MoO2I2 adsorbed on Mo/Si-terminated tetragonal MoSi2(110) by rev-vdW-DF2 → shortest bond from adsorbate Mo to surface Si 2.49 Å, shortest bond from adsorbate Mo to surface Mo 2.91 Å, shortest bond from adsorbate I to surface Mo 2.96 Å, shortest bond from adsorbate I to surface Si 3.13 Å, shortest bond from adsorbate O to surface Mo 2.01 Å, longest Mo-I bond length within the adsorbate 2.88 Å
MoF₅ adsorbed on Mo(110) already carrying 10.7 Si adatoms per square nanometre, in-plane cell area 1.12 nm² by rev-vdW-DF2 (remark: a ligand has nearly left the adsorbed molecule) → shortest bond from adsorbate Mo to surface Si 2.49 Å, shortest bond from adsorbate F to surface Si 1.65 Å, longest Mo-F bond length within the adsorbate 2.55 Å